Simulation summary

HSE03 run on nine-layer rhombohedral BaRuO3, F incorporated on the O sublattice (FO) (site 2 of 2), 1-in-18 replacement (remark: doubtful: the cell isn't fully relaxed) finished: D(E) averaged from about 0.4 eV below to about 0.4 eV above EF = 0.326 states/eV per atom
PBEsol run on Ti4FeZn (P4/mmm), neutral missing Ti atom (VTi) (13-fold site), 24-atom cell, chemical potentials of the pure elements finished: ΔEf = 3.53 eV
MACE-MPA-0 (machine-learned potential) run on (010)-oriented Au3Cu2In surface (Cmmm), t_film = 6.5 Å finished: surface energy σ = 0.61 J m⁻²
mBEEF run on (001)-oriented MgScNi surface (Cmcm), t_film = 7.5 Å (remark: doubtful: it includes the strain energy of another functional's geometry) finished: surface energy σ = 1.33 J m⁻²
r2SCAN run on InAlTe3 (Cc), Ge incorporated on the Al sublattice (GeAl), 1-in-6 replacement finished: cell length a = 7.479 Å, b lattice parameter = 13.20 Å, unit-cell edge length c = 7.434 Å, ⟨dNN⟩ (dopant site, 4-fold coordination) = 2.759 Å, relative change in mean atomic volume = 0.307 %
r2SCAN run on (101)-oriented Zr5AgIn4 surface (P4/mmm), t_film = 9.2 Å finished: WF = 3.71 eV
r2SCAN run on Ga2Al3BN6 (R3), neutral missing Al atom (VAl), 48-atom cell, chemical potentials of the pure elements finished: ΔEf = 8.93 eV
r2SCAN+D3(BJ) run on MgPtSn (P-62m) finished: D(E) averaged from about 0.2 eV below to about 0.2 eV above EF = 0.314 states/eV per atom
r2SCAN run on LaPd2O4 (I41/a), neutral Pd vacancy, 28-atom cell finished: D(E) averaged from about 0.4 eV below to about 0.4 eV above EF = 0.735 states/eV per atom
PBE0 run on ScCr2AlO6 (R3) finished: computed largest gap near EF = 5.219 eV, computed HOMO-LUMO gap = 5.219 eV, largest local magnetic moment (spin contribution) = 2.626 μ_B
PBEsol run on (101)-oriented Ni5Cu surface (P4/mmm), t_film = 9.6 Å finished: surface energy σ = 2.54 J m⁻²
HSE06 run on AgIn4 (I4/mmm), neutral interstitial C atom (C_i), 25-site supercell, μ_Ag at the Ag-rich limit (remark: doubtful: it includes the strain energy of another functional's geometry) finished: ΔEf = 3.37 eV